Simulation summary

B3LYP gives stannite-type CZGeS a net magnetization of 0.00 μ_B/atom.
DFT (r2SCAN) predicts that Bi2Mg6O9 in P-3 has a net magnetization of 0.00 μ_B/atom.
DFT (r2SCAN) gives Sc$_3$HfN$_3$ in Pm$\bar{3}$m (remark: the magnetic order is undecided) a net magnetization of 0.07 μ_B/atom.
DFT (r2SCAN) gives NaZn$_6$TlGe$_8$As$_{16}$ in P1 a net magnetization of 0.00 μ_B/atom.